r2SCAN+rVV10 run on glassy Ge20As30Te50 (at.%) (remark: a learned potential made the glass; its conductivities tend to be high) finished: Cahill-Pohl minimum thermal conductivity at room temperature = 0.27 W m-1 K-1, Cahill minimum lattice thermal conductivity κ_min at high temperature = 0.28 W m-1 K-1, speed of sound (longitudinal) = 2.39 km/s, transverse sound speed c_T = 1.30 km/s
r2SCAN+rVV10 run on amorphous Hf67Y33 oxynitride with 22% N (remark: a learned potential made the glass) finished: Cahill-Pohl minimum thermal conductivity at room temperature = 0.88 W m-1 K-1, Cahill minimum lattice thermal conductivity κ_min at high temperature = 0.97 W m-1 K-1, speed of sound (longitudinal) = 4.84 km/s, transverse sound speed c_T = 2.50 km/s
r2SCAN+rVV10 run on glassy Zr0.37La0.36Hf0.27O1.56N0.173 (remark: a learned potential made the glass) finished: Cahill-Pohl minimum thermal conductivity at room temperature = 0.84 W m-1 K-1, Cahill minimum lattice thermal conductivity κ_min at high temperature = 0.93 W m-1 K-1, speed of sound (longitudinal) = 4.88 km/s, transverse sound speed c_T = 2.49 km/s
r2SCAN+rVV10 run on glassy Ge21Sb6Se73 (remark: a learned potential made the glass; its conductivities tend to be high) finished: Cahill-Pohl minimum thermal conductivity at room temperature = 0.24 W m-1 K-1, Cahill minimum lattice thermal conductivity κ_min at high temperature = 0.25 W m-1 K-1, speed of sound (longitudinal) = 2.09 km/s, transverse sound speed c_T = 1.13 km/s
r2SCAN+rVV10 run on amorphous Hf54Mg38Sr8 oxynitride with 6% N (remark: a learned potential made the glass) finished: Cahill-Pohl minimum thermal conductivity at room temperature = 0.94 W m-1 K-1, Cahill minimum lattice thermal conductivity κ_min at high temperature = 1.1 W m-1 K-1, speed of sound (longitudinal) = 4.98 km/s, transverse sound speed c_T = 2.62 km/s
r2SCAN+rVV10 run on glassy Si0.6La0.24Al0.16O0.57N0.82 (remark: a learned potential made the glass) finished: Cahill-Pohl minimum thermal conductivity at room temperature = 1.2 W m-1 K-1, Cahill minimum lattice thermal conductivity κ_min at high temperature = 1.4 W m-1 K-1, speed of sound (longitudinal) = 6.74 km/s, transverse sound speed c_T = 3.69 km/s
r2SCAN+rVV10 run on amorphous Si65Al35 oxynitride with 22% N (remark: a learned potential made the glass) finished: Cahill-Pohl minimum thermal conductivity at room temperature = 1.3 W m-1 K-1, Cahill minimum lattice thermal conductivity κ_min at high temperature = 1.7 W m-1 K-1, speed of sound (longitudinal) = 7.53 km/s, transverse sound speed c_T = 4.40 km/s
r2SCAN+rVV10 run on glassy (HfO2)0.707(Y2O3)0.122(Nb2O5)0.098(ZrO2)0.073 (remark: a learned potential made the glass) finished: Cahill-Pohl minimum thermal conductivity at room temperature = 0.93 W m-1 K-1, Cahill minimum lattice thermal conductivity κ_min at high temperature = 1.0 W m-1 K-1, speed of sound (longitudinal) = 4.86 km/s, transverse sound speed c_T = 2.56 km/s
r2SCAN+rVV10 run on glassy (TiO2)0.675(Bi2O3)0.265(Nb2O5)0.06 (remark: a learned potential made the glass) finished: Cahill-Pohl minimum thermal conductivity at room temperature = 0.81 W m-1 K-1, Cahill minimum lattice thermal conductivity κ_min at high temperature = 0.88 W m-1 K-1, speed of sound (longitudinal) = 4.35 km/s, transverse sound speed c_T = 2.29 km/s
r2SCAN+rVV10 run on amorphous Zr50Ti33Bi17 oxide (remark: a learned potential made the glass) finished: Cahill-Pohl minimum thermal conductivity at room temperature = 0.97 W m-1 K-1, Cahill minimum lattice thermal conductivity κ_min at high temperature = 1.1 W m-1 K-1, speed of sound (longitudinal) = 5.25 km/s, transverse sound speed c_T = 2.71 km/s
r2SCAN+rVV10 run on glassy (Ta2O5)0.77(ZrO2)0.23 (remark: a learned potential made the glass) finished: Cahill-Pohl minimum thermal conductivity at room temperature = 0.76 W m-1 K-1, Cahill minimum lattice thermal conductivity κ_min at high temperature = 0.82 W m-1 K-1, speed of sound (longitudinal) = 3.99 km/s, transverse sound speed c_T = 2.24 km/s
r2SCAN+rVV10 run on glassy (Al2O3)0.336(Y2O3)0.264(HfO2)0.4 (remark: a learned potential made the glass) finished: Cahill-Pohl minimum thermal conductivity at room temperature = 1.0 W m-1 K-1, Cahill minimum lattice thermal conductivity κ_min at high temperature = 1.2 W m-1 K-1, speed of sound (longitudinal) = 5.50 km/s, transverse sound speed c_T = 2.95 km/s
r2SCAN+rVV10 run on glassy B55C33N12 (3.109 g/cm3) (remark: a learned potential made the glass; the glass is under strong stress) finished: Cahill-Pohl minimum thermal conductivity at room temperature = 1.9 W m-1 K-1, Cahill minimum lattice thermal conductivity κ_min at high temperature = 5.3 W m-1 K-1, speed of sound (longitudinal) = 14.7 km/s, transverse sound speed c_T = 8.76 km/s
r2SCAN+rVV10 run on glassy Si32B45N23 (at.%, 2.459 g/cm3) (remark: a learned potential made the glass; the alloy has partly unmixed) finished: Cahill-Pohl minimum thermal conductivity at room temperature = 1.5 W m-1 K-1, Cahill minimum lattice thermal conductivity κ_min at high temperature = 2.3 W m-1 K-1, speed of sound (longitudinal) = 9.53 km/s, transverse sound speed c_T = 5.56 km/s
r2SCAN+rVV10 run on glassy (In2O3)0.205(SnO2)0.349(ZnO)0.349(ZrO2)0.096 (remark: a learned potential made the glass) finished: Cahill-Pohl minimum thermal conductivity at room temperature = 0.95 W m-1 K-1, Cahill minimum lattice thermal conductivity κ_min at high temperature = 1.1 W m-1 K-1, speed of sound (longitudinal) = 5.24 km/s, transverse sound speed c_T = 2.58 km/s
r2SCAN+rVV10 run on glassy (HfO2)0.514(La2O3)0.215(Al2O3)0.174(SiO2)0.097 (remark: a learned potential made the glass) finished: Cahill-Pohl minimum thermal conductivity at room temperature = 0.88 W m-1 K-1, Cahill minimum lattice thermal conductivity κ_min at high temperature = 0.98 W m-1 K-1, speed of sound (longitudinal) = 4.92 km/s, transverse sound speed c_T = 2.54 km/s
r2SCAN+rVV10 run on amorphous As39Ge26S35 (remark: a learned potential made the glass; its conductivities tend to be high) finished: Cahill-Pohl minimum thermal conductivity at room temperature = 0.41 W m-1 K-1, Cahill minimum lattice thermal conductivity κ_min at high temperature = 0.42 W m-1 K-1, speed of sound (longitudinal) = 3.08 km/s, transverse sound speed c_T = 1.74 km/s
r2SCAN+rVV10 run on glassy Si0.67Al0.33O0.956N0.586 (remark: a learned potential made the glass) finished: Cahill-Pohl minimum thermal conductivity at room temperature = 1.4 W m-1 K-1, Cahill minimum lattice thermal conductivity κ_min at high temperature = 1.9 W m-1 K-1, speed of sound (longitudinal) = 8.24 km/s, transverse sound speed c_T = 4.69 km/s
r2SCAN+rVV10 run on glassy (SiO2)0.78(Al2O3)0.152(P2O5)0.067 (remark: a learned potential made the glass) finished: Cahill-Pohl minimum thermal conductivity at room temperature = 1.1 W m-1 K-1, Cahill minimum lattice thermal conductivity κ_min at high temperature = 1.2 W m-1 K-1, speed of sound (longitudinal) = 6.03 km/s, transverse sound speed c_T = 3.52 km/s
r2SCAN+rVV10 run on glassy Si0.52Al0.48O1.28N0.32 (remark: a learned potential made the glass) finished: Cahill-Pohl minimum thermal conductivity at room temperature = 1.3 W m-1 K-1, Cahill minimum lattice thermal conductivity κ_min at high temperature = 1.7 W m-1 K-1, speed of sound (longitudinal) = 7.37 km/s, transverse sound speed c_T = 4.18 km/s
r2SCAN+rVV10 run on glassy In15Se66S19 (remark: a learned potential made the glass; its conductivities tend to be high) finished: Cahill-Pohl minimum thermal conductivity at room temperature = 0.29 W m-1 K-1, Cahill minimum lattice thermal conductivity κ_min at high temperature = 0.29 W m-1 K-1, speed of sound (longitudinal) = 2.36 km/s, transverse sound speed c_T = 1.26 km/s
r2SCAN+rVV10 run on glassy (In2O3)0.639(ZnO)0.213(SnO2)0.148 (remark: a learned potential made the glass) finished: Cahill-Pohl minimum thermal conductivity at room temperature = 0.90 W m-1 K-1, Cahill minimum lattice thermal conductivity κ_min at high temperature = 1.0 W m-1 K-1, speed of sound (longitudinal) = 5.02 km/s, transverse sound speed c_T = 2.49 km/s
r2SCAN+rVV10 run on glassy Ge7Sb35Se58 (remark: a learned potential made the glass; its conductivities tend to be high) finished: Cahill-Pohl minimum thermal conductivity at room temperature = 0.26 W m-1 K-1, Cahill minimum lattice thermal conductivity κ_min at high temperature = 0.26 W m-1 K-1, speed of sound (longitudinal) = 2.24 km/s, transverse sound speed c_T = 1.17 km/s
r2SCAN+rVV10 run on glassy Si27As7Sb8Se58 (remark: a learned potential made the glass; its conductivities tend to be high) finished: Cahill-Pohl minimum thermal conductivity at room temperature = 0.29 W m-1 K-1, Cahill minimum lattice thermal conductivity κ_min at high temperature = 0.29 W m-1 K-1, speed of sound (longitudinal) = 2.43 km/s, transverse sound speed c_T = 1.32 km/s
r2SCAN+rVV10 run on amorphous Si95B5 oxide (remark: a learned potential made the glass) finished: Cahill-Pohl minimum thermal conductivity at room temperature = 1.0 W m-1 K-1, Cahill minimum lattice thermal conductivity κ_min at high temperature = 1.2 W m-1 K-1, speed of sound (longitudinal) = 5.72 km/s, transverse sound speed c_T = 3.44 km/s
r2SCAN+rVV10 run on amorphous Ta60La23Al17 oxide (remark: a learned potential made the glass) finished: Cahill-Pohl minimum thermal conductivity at room temperature = 0.79 W m-1 K-1, Cahill minimum lattice thermal conductivity κ_min at high temperature = 0.85 W m-1 K-1, speed of sound (longitudinal) = 4.32 km/s, transverse sound speed c_T = 2.23 km/s
r2SCAN+rVV10 run on glassy Hf0.54Si0.25Al0.21O1.153N0.494 (remark: a learned potential made the glass) finished: Cahill-Pohl minimum thermal conductivity at room temperature = 1.0 W m-1 K-1, Cahill minimum lattice thermal conductivity κ_min at high temperature = 1.2 W m-1 K-1, speed of sound (longitudinal) = 5.45 km/s, transverse sound speed c_T = 2.92 km/s
r2SCAN+rVV10 run on glassy Zr0.75Ba0.25O1.43N0.214 (remark: a learned potential made the glass) finished: Cahill-Pohl minimum thermal conductivity at room temperature = 0.84 W m-1 K-1, Cahill minimum lattice thermal conductivity κ_min at high temperature = 0.92 W m-1 K-1, speed of sound (longitudinal) = 4.90 km/s, transverse sound speed c_T = 2.59 km/s
r2SCAN+rVV10 run on glassy (SiO2)0.974(P2O5)0.026 (remark: a learned potential made the glass) finished: Cahill-Pohl minimum thermal conductivity at room temperature = 1.0 W m-1 K-1, Cahill minimum lattice thermal conductivity κ_min at high temperature = 1.1 W m-1 K-1, speed of sound (longitudinal) = 5.69 km/s, transverse sound speed c_T = 3.34 km/s
r2SCAN+rVV10 run on glassy Ag21Ge44Te35 (remark: a learned potential made the glass; its conductivities tend to be high) finished: Cahill-Pohl minimum thermal conductivity at room temperature = 0.38 W m-1 K-1, Cahill minimum lattice thermal conductivity κ_min at high temperature = 0.39 W m-1 K-1, speed of sound (longitudinal) = 3.02 km/s, transverse sound speed c_T = 1.59 km/s
r2SCAN+rVV10 run on glassy (SiO2)0.87(K2O)0.13 (remark: a learned potential made the glass) finished: Cahill-Pohl minimum thermal conductivity at room temperature = 0.85 W m-1 K-1, Cahill minimum lattice thermal conductivity κ_min at high temperature = 0.93 W m-1 K-1, speed of sound (longitudinal) = 4.85 km/s, transverse sound speed c_T = 2.85 km/s
r2SCAN+rVV10 run on glassy (SiO2)0.83(P2O5)0.105(Li2O)0.064 (remark: a learned potential made the glass) finished: Cahill-Pohl minimum thermal conductivity at room temperature = 1.0 W m-1 K-1, Cahill minimum lattice thermal conductivity κ_min at high temperature = 1.1 W m-1 K-1, speed of sound (longitudinal) = 5.40 km/s, transverse sound speed c_T = 3.30 km/s